ordered RaSr0.5Ca0.5Br4 [C2/m, No. 12] (ε = +3% along [010], all other strain components zero) was studied in DFT-PBEsol, where its lowest zone-center optical phonon frequency (negative if imaginary) equals -43.51 cm-1, its average high-frequency dielectric constant equals 3.403 and its orientationally averaged refractive index in the long-wavelength limit equals 1.845. Ge3Si6C [R3m] was studied in DFT-r2SCAN, where its lowest zone-center optical phonon frequency (negative if imaginary) equals 66.62 cm-1.